DFT results

B3LYP-D4/C-PCM run on transition state in the aqueous cleavage of the Al-O bond of Al(OH)2(H2O)-OSi(OH)3 (a cluster model of a silicate of Al) by water (helped by NH3), 3 further explicit waters, etchant at 1 mol/L, hydrolysis; at this point: Al-O breaks and H transfer finished: Al-O distance (bond to the leaving group) = 2.451 Å, magnitude of the imaginary frequency = 80 cm-1
HSE06 on r²SCAN geometries run on Ga2O3 in the amorphous state, O atom (bonded to 3 Ga; 2.10 Å from the defect) at an O vacancy holding two H (charge +2; as one H on metal and a hydroxyl; the missing O was bonded to 3 Ga; nearest metals Ga at 1.8 Å, Ga at 1.9 Å, Ga at 2.3 Å, Ga at 3.0 Å and Ga at 3.7 Å) (remark: such values missed their lab check; a learned potential made the glass) finished: quadrupole coupling C_Q of ¹⁷O = 6.16 MHz